First-principles data

Q: What does optB86b-vdW give for two-layer PtSe₂ in antiparallel alignment with one layer translated half the way from AbC AcB to AbC BaC stacking (under +4% biaxial strain, stacking listed bottom to top, anions in uppercase) (remark: not checked against measurements; sensitive to the choice of valence shells)?
A: The energy difference relative to the AbC AcB stacking configuration is 35.23 meV per unit cell and the interlayer spacing d (between the facing atomic planes) is 2.815 Å.

Q: What does r2SCAN+rVV10 give for an antiparallel bilayer of PtSe2 on SnS2 with its upper layer shifted 7/12 of the cell's long diagonal from AbC CbA stacking (sites lettered from the bottom, anions in capitals, strained to a common lattice, AbC AcB is at 1/3) (remark: not checked against measurements)?
A: The energy difference relative to the AbC AcB stacking configuration is 18.40 meV per unit cell, the interlayer spacing d (between the facing atomic planes) is 3.172 Å and the potential step ΔV (upper minus lower vacuum) is -94.4 mV.

Task: estimate the HSE06-D3(BJ) on r2SCAN+rVV10 geometries result for an antiparallel PtS₂ homobilayer with the stacking sequence AbC CbA (under +2% biaxial strain, stacking listed bottom to top, anions in uppercase) (remark: not checked against measurements; sensitive to the layer spacing, which this method didn't relax).
Answer: energy difference relative to the AbC AcB stacking configuration 184.89 meV per unit cell

Q: What does r2SCAN+rVV10 give for an antiparallel bilayer of ZrSe2 with its upper layer shifted 5/12 of the cell's long diagonal from AbC CbA stacking (sites lettered from the bottom, anions in capitals, AbC AcB is at 1/3) (remark: not checked against measurements)?
A: The energy difference relative to the AbC AcB stacking configuration is 7.38 meV per unit cell, the interlayer spacing d (between the facing atomic planes) is 3.209 Å and the potential step ΔV (upper minus lower vacuum) is 44.0 mV.

Task: estimate the optB86b-vdW result for two-layer SnS₂ in antiparallel alignment with one layer translated half the way from AbC AcB to AbC BaC stacking (stacking order: bottom → top, anions: uppercase) (remark: not checked against measurements; sensitive to the choice of valence shells).
Answer: energy difference relative to the AbC AcB stacking configuration 18.84 meV per unit cell and interlayer spacing d (between the facing atomic planes) 3.090 Å

Task: estimate the r2SCAN+rVV10 result for two-layer HfSe₂ in antiparallel alignment with one layer translated half the way from AbC AcB to AbC BaC stacking (under -4% biaxial strain, stacking listed bottom to top, anions in uppercase) (remark: not checked against measurements).
Answer: energy difference relative to the AbC AcB stacking configuration 12.07 meV per unit cell and interlayer spacing d (between the facing atomic planes) 3.271 Å

Task: estimate the r2SCAN+rVV10 result for an antiparallel bilayer of PtSe2 on HfS2 in AbC CbA stacking (sites lettered from the bottom, anions in capitals, strained to a common lattice) (remark: not checked against measurements).
Answer: energy difference relative to the AbC AcB stacking configuration 75.23 meV per unit cell, interlayer spacing d (between the facing atomic planes) 3.693 Å and potential step ΔV (upper minus lower vacuum) 113.6 mV

Task: estimate the optB86b-vdW result for two-layer SnSe₂ in antiparallel alignment with one layer translated half the way from AbC AcB to AbC BaC stacking (stacking order: bottom → top, anions: uppercase) (remark: not checked against measurements; sensitive to the choice of valence shells).
Answer: energy difference relative to the AbC AcB stacking configuration 25.27 meV per unit cell and interlayer spacing d (between the facing atomic planes) 3.073 Å